First-principles data

Q: What does DFT (r2SCAN) give for Ti6CuTe2 (#189)?
A: The volume is 17.6 A^3/atom.

Q: What does AM05 give for neutral chromium on the vanadium site in V2Cr3 (#139) (25-atom supercell)?
A: The DOS within ~0.4 eV of E_F is 0.710 states/eV per atom.